DFT results

According to r2SCAN meta-GGA, trigonal Hf6ON2 (P-31m) has a relative area of the {0001} form in the equilibrium morphology of 10.7 %. According to r2SCAN meta-GGA, the cubic Nb(211) surface (Pm-3n) (slab: large) has a meta-GGA (r2SCAN) adsorption energy for *F of -2.42 eV. According to B3LYP, rhombohedral Cu8Al7O13(BO3) (R3m) (ISPIN = 1) has a theoretical energy band gap of 2.9 eV. According to HSE06 hybrid DFT, ZrGeO4 (I41/a) has a theoretical energy band gap of 5.8 eV.